| Compound | System | Theory | Remark | Result |
|---|---|---|---|---|
| reaction Co(acac)3* → Co(acac)2* + acac* on Co/Si-terminated CoSi(100) precovered with 2.6 CH3 per nm² | 1.56 nm² cell, acac: acetylacetonate | harmonic transition-state theory on RPBE//rev-vdW-DF2 | the surface itself rearranges; any barrier to entering the layer is left out; DFT didn't follow the whole path; an earlier saddle may be higher; may be too fast, as any rise to the separated fragments isn't counted | log₁₀ of the reaction probability per gas-surface collision at 300 °C, without blocking by the layer -32.8 |
| amorphous In-Ga oxide (In:Ga = 1:2) | O atom (neighbours Ga at 1.84 Å (which has 4 O), In at 2.03 Å (4 O), In at 2.23 Å (4 O); 3.54 Å from the defect) at an O vacancy (charge 0; the missing O was bonded to 1 In and 2 Ga; nearest metals In at 1.6 Å, Ga at 1.7 Å, Ga at 2.4 Å, Ga at 3.2 Å and Ga at 3.7 Å) | LAK ΔSCF on r2SCAN geometries | not checked against measurements; a learned potential made the glass | O 1s core-level shift (CLS) from the mean O binding energy in the pristine film -0.06 eV |